DFT results

| compound | space group | case | method | remark | formation energy [eV] |
|---|---|---|---|---|---|
| Sr2Pd4AuGa3 | P-4m2 | neutral Au interstitial, 30-atom cell, from the pure elements | MACE-MPA-0 (machine-learned potential) | doubtful: a label or description may not fit the structure that was computed | 0.2 |